Simulation summary

Task: estimate the HSE06 result for I1 Mg1 N1 Sr1 (P3̄m1).
Answer: theoretical Eg 1.98 eV

Q: What does HSE06 give for Br1 Ca2 Cl5 Li2 (P1)?
A: The theoretical Eg is 6.56 eV.